Computed values

GePd4 (Cmmm, no. 65); r²SCAN; imaginary dielectric function ε2 (interband only) at 0.5 eV: 53; imaginary dielectric function ε2 (interband only) at 0.75 eV: 25; imaginary dielectric function ε2 (interband only) at 1 eV: 23; imaginary dielectric function ε2 (interband only) at 1.25 eV: 25; imaginary dielectric function ε2 (interband only) at 1.5 eV: 22; imaginary dielectric function ε2 (interband only) at 2 eV: 17
monoclinic Cu6La; r²SCAN; imaginary dielectric function ε2 (interband only) at 0.5 eV: 108; imaginary dielectric function ε2 (interband only) at 0.75 eV: 71; imaginary dielectric function ε2 (interband only) at 1 eV: 48; imaginary dielectric function ε2 (interband only) at 1.25 eV: 31; imaginary dielectric function ε2 (interband only) at 1.5 eV: 24; imaginary dielectric function ε2 (interband only) at 2 eV: 16
FeRh4Zn2Ge (P4/mmm); r²SCAN; imaginary dielectric function ε2 (interband only) at 3 eV: 17; imaginary dielectric function ε2 (interband only) at 5 eV: 7.1
HfRu2Ta (Fm-3m, no. 225); r²SCAN; imaginary dielectric function ε2 (interband only) at 0.5 eV: 71; imaginary dielectric function ε2 (interband only) at 0.75 eV: 31; imaginary dielectric function ε2 (interband only) at 1 eV: 16; imaginary dielectric function ε2 (interband only) at 1.25 eV: 15; imaginary dielectric function ε2 (interband only) at 1.5 eV: 14; imaginary dielectric function ε2 (interband only) at 2 eV: 15
Nb5PdRu6 (Immm, no. 71); r²SCAN; imaginary dielectric function ε2 (interband only) at 0.5 eV: 69; imaginary dielectric function ε2 (interband only) at 0.75 eV: 43; imaginary dielectric function ε2 (interband only) at 1 eV: 39; imaginary dielectric function ε2 (interband only) at 1.25 eV: 37; imaginary dielectric function ε2 (interband only) at 1.5 eV: 38; imaginary dielectric function ε2 (interband only) at 2 eV: 39
Ga2La8Si (C2/m, no. 12); r²SCAN; imaginary dielectric function ε2 (interband only) at 3 eV: 12; imaginary dielectric function ε2 (interband only) at 5 eV: 4.9
Fe4MoNb (F-43m, no. 216); r²SCAN; imaginary dielectric function ε2 (interband only) at 0.5 eV: 97; imaginary dielectric function ε2 (interband only) at 0.75 eV: 72; imaginary dielectric function ε2 (interband only) at 1 eV: 59; imaginary dielectric function ε2 (interband only) at 1.25 eV: 40; imaginary dielectric function ε2 (interband only) at 1.5 eV: 31; imaginary dielectric function ε2 (interband only) at 2 eV: 33
NiSe4Zr2 (Cm, no. 8); r²SCAN; imaginary dielectric function ε2 (interband only) at 3 eV: 11; imaginary dielectric function ε2 (interband only) at 5 eV: 8.2
Bi5Ca2Sn (Cmmm, no. 65); r2SCAN+rVV10; imaginary dielectric function ε2 (interband only) at 0.5 eV: 106; imaginary dielectric function ε2 (interband only) at 0.75 eV: 73; imaginary dielectric function ε2 (interband only) at 1 eV: 56; imaginary dielectric function ε2 (interband only) at 1.25 eV: 35; imaginary dielectric function ε2 (interband only) at 1.5 eV: 30; imaginary dielectric function ε2 (interband only) at 2 eV: 14
Au3BaSn4 (P4/mmm, no. 123); r²SCAN; imaginary dielectric function ε2 (interband only) at 3 eV: 14; imaginary dielectric function ε2 (interband only) at 5 eV: 4.7
CSSeTa2 (P3m1, no. 156); r2SCAN+rVV10; imaginary dielectric function ε2 (interband only) at 3 eV: 10; imaginary dielectric function ε2 (interband only) at 5 eV: 9.4
IrRh4V5 (P4/mmm, no. 123); r²SCAN; imaginary dielectric function ε2 (interband only) at 0.5 eV: 37; imaginary dielectric function ε2 (interband only) at 0.75 eV: 22; imaginary dielectric function ε2 (interband only) at 1 eV: 21; imaginary dielectric function ε2 (interband only) at 1.25 eV: 30; imaginary dielectric function ε2 (interband only) at 1.5 eV: 39; imaginary dielectric function ε2 (interband only) at 2 eV: 43
Ni2SnY2 (Immm, no. 71); r²SCAN; imaginary dielectric function ε2 (interband only) at 0.5 eV: 42; imaginary dielectric function ε2 (interband only) at 0.75 eV: 33; imaginary dielectric function ε2 (interband only) at 1 eV: 34; imaginary dielectric function ε2 (interband only) at 1.25 eV: 29; imaginary dielectric function ε2 (interband only) at 1.5 eV: 23; imaginary dielectric function ε2 (interband only) at 2 eV: 19
CaNi3P2 (C2/m, no. 12); r²SCAN; imaginary dielectric function ε2 (interband only) at 0.5 eV: 51; imaginary dielectric function ε2 (interband only) at 0.75 eV: 32; imaginary dielectric function ε2 (interband only) at 1 eV: 27; imaginary dielectric function ε2 (interband only) at 1.25 eV: 27; imaginary dielectric function ε2 (interband only) at 1.5 eV: 22; imaginary dielectric function ε2 (interband only) at 2 eV: 16
CuHf4Si3 (Pmm2, no. 25); r²SCAN; imaginary dielectric function ε2 (interband only) at 3 eV: 15; imaginary dielectric function ε2 (interband only) at 5 eV: 10
AsAuBaSn2 (Cmcm, no. 63); r2SCAN+rVV10; imaginary dielectric function ε2 (interband only) at 0.5 eV: 46; imaginary dielectric function ε2 (interband only) at 0.75 eV: 51; imaginary dielectric function ε2 (interband only) at 1 eV: 43; imaginary dielectric function ε2 (interband only) at 1.25 eV: 28; imaginary dielectric function ε2 (interband only) at 1.5 eV: 21; imaginary dielectric function ε2 (interband only) at 2 eV: 18